Cs₄TaV₃N₈ (No. 115)
functional: OFR2
remark: doubtful
orientationally averaged effective hole mass (harmonic average): 0.321 m_0

SnSi₂O₆ (No. 21), pressurized to 5 GPa
functional: SCAN
remark: doubtful
orientationally averaged effective hole mass (harmonic average): 1.687 m_0

WOBr₂I₂ (No. 2), P-1-ordered, unlike-pair fraction 71%
functional: DFT-LDA
remark: doubtful: the gap is so narrow that the bands may be inverted
orientationally averaged effective hole mass (harmonic average): 0.673 m_0

Cs₂CuAuI₆ (No. 139)
functional: r2SCAN meta-GGA
orientationally averaged effective hole mass (harmonic average): 0.387 m_0